r²SCAN+D4 predicts that O_N (next to 4 Ga) in monoclinic AlGa3N2P2 (space group Cm, No. 8) (1/8 substitution) (remark: doubtful: it includes the strain energy of another functional's geometry) has a substitution energy of -1.23 eV. r2SCAN predicts that monoclinic ReWS3Te (space group P2_1/m, No. 11) has a density of states within about 0.4 eV of the Fermi level of 0.358 states/eV per atom. PBEsol gives Fe_Co in tetragonal Cu2NiCo (space group I-4m2, No. 119) (12.5% Fe substitution) a density of states within about 0.4 eV of the Fermi level of 1.066 states/eV per atom, a spin polarisation near the Fermi level of -66.61 %, a net spin moment of the cell of 17.86 μB and a largest spin moment on one atom of 2.753 μB. WC gives the orthorhombic CuNi2Co(1 1 0) surface (space group Pmm2, No. 25) (8.0 Å slab) (remark: doubtful: it includes the strain energy of another functional's geometry) a surface energy of 2.41 J/m2.